DFT results

LaGaP (C2/m) by r2SCAN+rVV10 → Bader volume averaged over La sites 22.2 Å³, Bader volume averaged over Ga sites 23.5 Å³, Bader volume averaged over P sites 28.7 Å³
KMnTeO6 (P312) by DFT (r2SCAN) → density of states effective mass for electrons 3.1 m_0, effective DOS N_c (T = 300 K) 1.4e+20 cm⁻³, CB1–CB2 separation within the CBM spin channel 2.48 eV, absolute energy difference between the majority- and minority-spin conduction band edges 1.60 eV, effective mass of a hole (m*_h) 2.2 m_0, hole DOS mass m_dh 2.1 m_0
Mn₂MgI₆ (C2/m, no. 12) by r2SCAN+U+rVV10 → maximum spin moment within an atomic sphere 4.63 μB
Ba2In5Ge3 (P-4m2) by DFT (r2SCAN) → CIELAB lightness L* 83, CIE a* 0.00, colour coordinate b* 0.00, C* 0.00